Ir3 cluster on a (101)-oriented α-cristobalite SiO2 substrate with an areal density of 4.9 Si-CH3/nm², lowest-energy flat-lying configuration | r2SCAN+rVV10 | smallest Ir-Ir separation within the cluster: 2.38 Å | nearest-neighbour distance to surface H: 1.76 Å | sum of the Bader charges of the cluster atoms: -0.10 e | Hirshfeld net spin population N↑ − N↓ of the cluster: 2.8 μ_B | E_adh (vs. isolated cluster at its as-adsorbed geometry, positive if bound): 1.82 eV
a 5-atom Ir cluster on Ir(111), lowest heaped or upright form | r2SCAN+rVV10 (remark: the program warned about an electronic state) | smallest Ir-Ir separation within the cluster: 2.50 Å | nearest-neighbour distance to surface Ir: 2.51 Å | sum of the Bader charges of the cluster atoms: 0.06 e | Hirshfeld net spin population N↑ − N↓ of the cluster: 2.0 μ_B | E_adh (vs. isolated cluster at its as-adsorbed geometry, positive if bound): 13.65 eV
Ir_2 on bare wz-ZnO(10-10), lowest-energy flat-lying configuration | r2SCAN+rVV10 | smallest Ir-Ir separation within the cluster: 2.32 Å | nearest-neighbour distance to surface O: 2.05 Å | sum of the Bader charges of the cluster atoms: 0.10 e | Hirshfeld net spin population N↑ − N↓ of the cluster: 3.6 μ_B | E_adh (vs. isolated cluster at its as-adsorbed geometry, positive if bound): 4.25 eV